First-principles data

r2SCAN + T-matrix and Boltzmann transport run on 4H-silicon carbide, Cd substituting for C (Cd_C), 4H crystal, h site of the C sublattice, uncharged defects, spin 2S = 2, n_def = 1×10²⁰ cm⁻³ (remark: this method missed its lab check; leaves out scattering by the defect's spin or reorientation) finished: mean phonon-defect scattering rate τ⁻¹ at 2 THz from the force-constant perturbation VK alone = 0.73 ns⁻¹, mean phonon-defect scattering rate τ⁻¹ at 3 THz from the force-constant perturbation VK alone = 4.4 ns⁻¹, mean phonon-defect scattering rate τ⁻¹ at 4 THz from the force-constant perturbation VK alone = 22 ns⁻¹, mean phonon-defect scattering rate τ⁻¹ at 6 THz from the force-constant perturbation VK alone = 290 ns⁻¹, mean phonon-defect scattering rate τ⁻¹ at 8 THz from the force-constant perturbation VK alone = 200 ns⁻¹, mean phonon-defect scattering rate τ⁻¹ at 12 THz from the force-constant perturbation VK alone = 150 ns⁻¹
HSE06 (partly with r2SCAN force constants) + T-matrix and Boltzmann transport run on wurtzite aluminum nitride (P63mc), As interstitial defect (As_i), uncharged, spin moment 1 μB per defect, 1e20 defects per cm³ (remark: the same calculation in r2SCAN missed its lab check; leaves out scattering by the defect's spin or reorientation) finished: mean phonon-defect scattering rate τ⁻¹ at 2 THz from the force-constant perturbation VK alone = 1.1 ns⁻¹, mean phonon-defect scattering rate τ⁻¹ at 3 THz from the force-constant perturbation VK alone = 7.1 ns⁻¹, mean phonon-defect scattering rate τ⁻¹ at 4 THz from the force-constant perturbation VK alone = 39 ns⁻¹, mean phonon-defect scattering rate τ⁻¹ at 6 THz from the force-constant perturbation VK alone = 200 ns⁻¹, mean phonon-defect scattering rate τ⁻¹ at 8 THz from the force-constant perturbation VK alone = 180 ns⁻¹, mean phonon-defect scattering rate τ⁻¹ at 12 THz from the force-constant perturbation VK alone = 180 ns⁻¹